Simulation summary

| Crystal | Symmetry | Functional | Result |
|---|---|---|---|
| BaLa8CoSi6O26 | P1 | r2SCAN+U | density-of-states mass of conduction electrons 16 m0; effective density of states in the conduction band at room temperature 1.5e+21 per cm³; energy separation to the next conduction band of the same spin 0.57 eV; ΔE from CBM to opposite-spin CBM 0.84 eV; hole mass 20 m0; density of states effective mass of holes 8.4 m0 |
| La2CuScS5 | Pnma | r²SCAN | density-of-states mass of conduction electrons 0.67 m0; effective density of states in the conduction band at room temperature 1.4e+19 per cm³; splitting between the lowest and second-lowest conduction bands 0.27 eV; hole mass 2.1 m0; density of states effective mass of holes 1.8 m0; valence-band effective DOS at room temperature 5.9e+19 per cm³ |
| KRaUO4 | I4mm | r2SCAN+U | density-of-states mass of conduction electrons 5.5 m0; effective density of states in the conduction band at room temperature 3.3e+20 per cm³; energy separation to the next conduction band of the same spin 0.00 eV; density of states effective mass of holes 33 m0; valence-band effective DOS at room temperature 4.7e+21 per cm³; splitting between the top valence band and the next same-spin band 1.10 eV |
| CsNaH2 | P4/nmm | r²SCAN | density-of-states mass of conduction electrons 1.3 m0; effective density of states in the conduction band at room temperature 3.6e+19 per cm³; splitting between the lowest and second-lowest conduction bands 0.00 eV; hole mass 1.5 m0; density of states effective mass of holes 2.7 m0; valence-band effective DOS at room temperature 1.1e+20 per cm³ |